Computed values

a collision-limit estimate on PBE0-D3(BJ) gives the gas-phase reaction MoCl3(NMe2)2 → MoCl3(NMe2) + NMe2 (remark: not checked against measurements) a log10(k∞,max/s⁻¹) at 200 °C of -0.3, a log10(k∞,max/s⁻¹) at 300 °C of 3.1 and a log10(k∞,max/s⁻¹) at 400 °C of 5.5.

DFT-PBEsol gives the Ti atom at the [1-210]-axis symmetric tilt grain boundary on the (20-21) plane of hcp Ru (area per solute atom of 0.72 nm²) (remark: the same calculation in r2SCAN missed its lab check) an energy change on moving the solute from a substitutional site in bulk Ru to the most stable segregation site of -0.50 eV.

a collision-limit estimate on ωB97M-V//PBE0-D3(BJ) gives the gas-phase reaction B(iBu)Cl2 → BCl2 + iBu (remark: not checked against measurements) a log10(k∞,max/s⁻¹) at 200 °C of -29.0, a log10(k∞,max/s⁻¹) at 300 °C of -20.4 and a log10(k∞,max/s⁻¹) at 400 °C of -14.4.

detailed balance with unit sticking on RPBE//rev-vdW-DF2 gives SiO adsorbed on Si-terminated C54-TiSi2(111) (remark: the same calculation in rev-vdW-DF2 missed its lab check on binding energies) a log₁₀ of the desorption rate coefficient in s⁻¹ at 200 °C of -0.9, a log₁₀ of the desorption rate coefficient in s⁻¹ at 300 °C of 2.1 and a log₁₀ of the desorption rate coefficient in s⁻¹ at 400 °C of 4.2.

r2SCAN+rVV10 gives GaN in the sodium chloride structure with Be occupying 2.08% of the cation positions and O occupying 2.08% of the anion positions (cell and ions relaxed to zero stress, single Ga47BeN47O SQS cell) (remark: the same calculation in HSE06 missed its lab check) a computed band gap Eg (counting any defect levels) of 1.27 eV.

PBEsol ΔSCF on r2SCAN+rVV10 geometries gives a surface W atom (bonded to H and 10 W; level with the adsorbate-free surface's top heavy atom; one of 2 alike) beside reacted HCl (split into Cl (on W) and H (on W)) on bare W(110) (coverage 0.88 per nm²) (remark: its lab check passed, but had no case like this; other products may be lower) a W 4f7/2 binding energy (referenced to the Fermi level, calibrated to one measured line) of 31.19 eV and a W 4f7/2 BE shift from the substrate signal of -0.20 eV.

DFT-r2SCAN predicts that an interstitial tungsten atom in ferroelectric LiNbO3 (remark: the spin is unsure; a lower state may be missing; the guest may have taken a host atom's site) has a number of unpaired electrons in the +6 charge state of 0.0, a number of unpaired electrons in the +5 charge state of 1, a number of unpaired electrons in the +2 charge state of 0.0 and a local magnetic moment on the W atom in charge state +5, within its PAW sphere of 0.71 μ_B.

DFT-r2SCAN gives the F_O defect in a-In-Zn-O (In/Zn = 1/5) (4-fold O site, pre-defect distances 2.00/2.11 Å to Zn and 2.15/2.21 Å to In) (remark: a learned potential made the glass; not checked against measurements; one site in one model; in a larger cell the conduction band may take its electrons) a charge-state transition level (+1/−1) under the CBM of -0.98 eV.

binary-encounter-Bethe (BEB) theory on Hartree-Fock orbitals with an ωB97M-V threshold gives gaseous CHClBr2 (name: dibromochloromethane) (remark: not checked against measurements) a 100 eV total electron ionisation (EI) cross-section of 12.1 Å², a 200 eV total electron ionisation (EI) cross-section of 9.25 Å², a 500 eV total electron ionisation (EI) cross-section of 5.26 Å² and a 1000 eV total electron ionisation (EI) cross-section of 3.14 Å².

DFT-HSE06 gives a defect pair of an interstitial hydrogen atom and the oxygen self-interstitial in HfO2 (Pca2_1, no. 29) (ground-state configuration in each charge state) (remark: not checked against measurements) a ΔE_form at ε_vol = -1.5% (hydrostatic), q = -1, EF at VBM of 198 meV, a ΔE_form at ε_vol = +1.5% (hydrostatic), q = -1, EF at VBM of -198 meV, a ΔE_form (-2% biaxial strain, (001) plane, q = -1, EF at VBM) of 140 meV, a ΔE_form (+2% biaxial strain, (001) plane, q = -1, EF at VBM) of -245 meV, a ΔEf (q = -1, EF = E_VBM) at -1% strain under uniaxial stress along [100] of 27 meV and a ΔEf (q = -1, EF = E_VBM) at +1% strain under uniaxial stress along [100] of -39 meV.

DFT-r2SCAN predicts that a Ga atom (with a share of the trapped electrons; neighbours O at 1.90, 1.91 and 1.95 Å; nearest metal Zn at 2.36 Å; 3.81 Å from the defect) at an O vacancy holding one H (charge -1; as H on metal; the missing O was bonded to 2 In, 1 Ga and 1 Zn; nearest metals Ga at 1.8 Å, In at 1.9 Å, Zn at 2.6 Å, In at 3.0 Å and Ga at 3.6 Å) in amorphous InGaZnO_x (In/Ga/Zn molar ratio 1/3/2) (remark: a learned potential made the glass; it may ionize in a larger cell; metals trap two of the electrons, and in HSE06 such forms are almost never as stable as charge +1) has an increase in s-electron count within the atomic sphere relative to the same atom without the defect of 0.13.

r2SCAN+rVV10 predicts that wurtzite Al0.83Sc0.17N with 16.7% La on the cation sublattice (cell and ions relaxed to zero stress, single Al32Sc8La8N48 SQS cell) (remark: this method missed its lab check) has a thickness-extensional coupling factor squared, k_t² of 10.6 %.

transition-state theory on ωB97M-V//r2SCAN+rVV10 gives HfCl4 adsorbed on α-cristobalite SiO2(101) surface with 4.9 NH2 groups per nm² (1.63 nm² periodic slab, gas held at 10 Pa) (remark: not checked against measurements; the slab has a lower form; the surface is metastable, as it has a lower form) a log10 of the equilibrium fractional coverage by the intact molecule at 250 °C, ignoring reactions of 0.0.

HSE06 on r2SCAN geometries gives an O atom (bonded to 3 In and 1 Zn; 3.64 Å from the defect) at an O vacancy holding two H (charge +2; as one H on metal and a hydroxyl; the missing O was bonded to 3 In; nearest metals In at 2.1 Å, In at 2.5 Å, Zn at 2.8 Å, In at 2.9 Å and Zn at 3.4 Å) in amorphous InGaZnO_x (In/Ga/Zn molar ratio 4/2/3) (remark: such values missed their lab check; a learned potential made the glass) a ¹⁷O NMR quadrupolar coupling parameter C_Q of 1.93 MHz.

ωB97M-V//ωB97X-D3(BJ) gives the gas-phase dissociative ionization e⁻ + SiH2(NMe3) → SiH2⁺ + NMe3 + 2 e⁻ (remark: not checked against measurements) a thermodynamic threshold energy at 0 K of 10.41 eV.

DFT-HSE06 predicts that interstitial H near the interfaces of the Si(110)/SiO2/HfO2 stack (1.7 Å into the amorphous SiO2 from interface 4, the lower (110) face of Si against SiO2, bonded to 1 O at charge +1, bonded to 2 Hf at charge -1) (remark: one site in one model; a metastable level; the H stays a proton, with its electrons on the stack's own atoms; a charge may be bound only by the small cell; its depth differs with its charge; this method missed its lab check) has a (0/-1) charge transition level above the Si VBM of 0.34 eV, a separation of the Si conduction-band bottom from the 0/-1 charge-state transition level, E_CBM − ε of 0.79 eV, an E(0/-1) − EV, with EV of amorphous HfO2 of 2.92 eV, a (0/-1) charge transition level below the CBM of amorphous HfO2 of 2.63 eV, an E(0/-1) − EV, with EV of amorphous SiO2 of 3.82 eV and a (0/-1) charge transition level below the CBM of amorphous SiO2 of 3.65 eV.